formula & space group & system & functional & remark & specific surface energy [J m-2] \\
\hline
orthorhombic Y7Ru2Te2(001) surface & Imm2 & - & DFT (r2SCAN) & - & 0.88 \\
hexagonal SrPd2Ag3(0001) surface & P6/mmm & - & DFT (r2SCAN) & - & 1.05 \\
olivine-type calcium thiosilicate(011) surface & - & - & DFT (r2SCAN) & - & 0.65 \\
PbSb2O6-type SrSb2O6 & P-31m & (0001) surface & DFT (r2SCAN) & may be polar & 2.20 \\